Cd3Be2Te5 (Imm2, No. 44) by DFT-HSE06 => calculated minimum direct energy gap 2.196 eV
AlB4N3As2 (R3m) by GFN1-xTB (tight binding) => elastic stiffness constant C33 455.0 GPa, elastic stiffness constant C44 66.93 GPa, Poisson's ratio νH in the Hill approximation 0.330, vL (polycrystal) 8.045 km s⁻¹, shear sound speed (polycrystalline) 4.053 km s⁻¹, Debye temperature from elastic constants 627.0 K
TiW2Mo4Al (R3m, No. 160) by MS-PBEl => electronic density of states near the Fermi level (within about 0.4 eV) 0.822 states/eV per atom
CrAuSe4 (P2/m), spins parallel by DFT-HSE06 => largest local magnetic moment (spin contribution) 3.079 μ_B
LaMn2SiN (Cmcm, No. 63), ε = +1.5% along [100], all other strain components zero by DFT-r2SCAN => net spin moment 0.0 μB/atom
Sb2Al3PAs4 (Imm2, No. 44) by DFT-r2SCAN => formation enthalpy -0.1 eV per atom
Pt2PdCo3 (P3m1) by EAM (force field) => Hill-averaged shear modulus GH 66.14 GPa, aggregate Young's modulus Y (VRH) 179.6 GPa, elastic stiffness constant C11 320.2 GPa, elastic stiffness constant C12 171.3 GPa, elastic stiffness constant C13 149.2 GPa, elastic stiffness constant C33 319.6 GPa
FeCo2InN (P4/mmm, No. 123) by DFT-PBEsol => formation enthalpy -0.1 eV per atom
CsUAuTe3 (Cmcm, No. 63), +1.2% isotropic strain within the (010) plane by HSEsol => largest local magnetic moment (spin contribution) 2.056 μ_B
ZrMn2Pd9 (P4/mmm, No. 123), +2.4% [100] uniaxial strain by OFR2 => net spin moment 0.7 μB/atom
LiPbBr3 (Pm-3m, No. 221) by TASK => calculated bandgap energy 2.7 eV
ordered Sn0.5Ge0.5Se (Pm, No. 6), +1.5% [010] uniaxial strain by DFT (LDA) => hole effective mass (harmonic mean over directions) 0.339 mₑ
selenium(VI) oxide (P-42_1c, No. 114) by HSE06+D3(BJ) => calculated bandgap energy 4.4 eV
VMnIr2 (P4/mmm, No. 123) by MACE-MPA-0 (machine-learned potential) => volume 14 Å³/atom
ordered In0.2Ga0.8As0.8Sb0.2 (Cm, No. 8) by DFT-r2SCAN => calculated bandgap energy 0.4 eV
A15 Fe (Pm-3n) by PET-OMat-S (machine-learned potential) => Hill-averaged shear modulus GH 84.65 GPa, aggregate Young's modulus Y (VRH) 204.4 GPa, elastic stiffness constant C11 308.8 GPa, elastic stiffness constant C12 20.08 GPa, elastic stiffness constant C44 58.31 GPa, Poisson's ratio νH in the Hill approximation 0.207 [measured: Fe (Im-3m): shear modulus 81.6 GPa (293 K, soft), Young's modulus 197 GPa (refined iron), Poisson's ratio 0.293 (293 K)]
ordered Hf0.75Zr0.25Se0.75Te1.25 (P3m1, No. 156) by rev-vdW-DF2 => formation enthalpy -1.0 eV per atom
CdBe4S3Te2 (Imm2, No. 44) by DFT-PBEsol => formation enthalpy -0.6 eV per atom
AlMnNi2C (P4/mmm, No. 123) by DFT-r2SCAN => net spin moment 0.5 μB/atom
Sn2OF2 (P42/nmc) by DFT-r2SCAN => calculated minimum direct energy gap 2.638 eV
In4Al3P6Sb (R3m, No. 160) by DFT-r2SCAN => hole effective mass (harmonic mean over directions) 0.297 mₑ, Hill-averaged shear modulus GH 37.72 GPa, aggregate Young's modulus Y (VRH) 96.14 GPa, elastic stiffness constant C11 127.7 GPa, elastic stiffness constant C12 45.29 GPa
ordered Cd0.6Zn0.4Se0.4Te0.6 (R3m, No. 160), shear strain of +6.75% between the [1-100] and [0001] directions by TASK => calculated bandgap energy 1.6 eV
La3BiSe2 (P-3m1), at 1.5 GPa by DFT-PBEsol => electronic density of states near the Fermi level (within about 0.2 eV) 0.470 states/eV per atom
Zr6CrSb2 (P-62m, No. 189), -1% [1-100] uniaxial strain by DFT-PBEsol => volume 21 Å³/atom
KBaTeF (P4/nmm) by PET-MAD-S 1.6+D3(BJ) (machine-learned potential) => incompressibility 30 GPa
RhCo3Ag3Cu (P-4m2, No. 115) by DFT-PBEsol => volume 13 Å³/atom
Cu2CaSiTe4 (I-42m, No. 121) by DFT-PBEsol => calculated minimum direct energy gap 1.224 eV
C12H36Cl12O6S6Tc3 (P-1, No. 2) by DFT-HSE06 => largest local magnetic moment (spin contribution) 2.322 μ_B
KVSe2 (P63/mmc) by MACE-MPA-0 (machine-learned potential) (remark: without LO-TO splitting) => top zone-centre optical mode 258 cm⁻¹
K5H4Br (R-3m) by vdW-DF3-opt2 (remark: doubtful) => hole effective mass (harmonic mean over directions) 1.577 mₑ
Ca2Co3Cd (R-3m, No. 166), up-up-down spin configuration by HISS => calculated bandgap energy 0.0 eV
rock-salt mercury(II) selenide by DFT (LDA) => electronic density of states near the Fermi level (within about 0.2 eV) 0.551 states/eV per atom, average Fermi velocity 6.651 10⁵ m/s